DFT results

Ag2LaSn2Sr (P-3m1, no. 164) by DFT-PBEsol → ΔH_f -0.60 eV per atom
CaMgO2 (P4/nmm) by r2SCAN+rVV10 → ΔH_f -2.89 eV per atom
CdNa2PbS2Se2 (Fmm2, no. 42) by PBEsol+D3 (remark: doubtful: it includes the strain energy of another functional's geometry) → ΔH_f -0.61 eV per atom
CaGaIn5 (P4/mmm, no. 123) by PET-MAD-S 1.6 (machine-learned potential) → ΔH_f -0.17 eV per atom